Calculated properties

crystal, space group, case, theory, remark, ¹³⁹La Fermi contact hyperfine coupling [MHz], axial component T of the ¹³⁹La A-tensor (A∥ = a_iso + 2T) [MHz]
hexagonal La2O3, P-3m1, "N on O's site next to a vacancy of La, charge +1, spin 1/2, on the O site with 4 La at a mean 2.39 Å, about C1 symmetry, nucleus: La with 7 O at 2.35 to 2.68 Å and 1 N at 3.24 Å, 3.24 Å from the atom with the most spin", HSE, the isotropic part lacks core polarization, -1.78, 1.12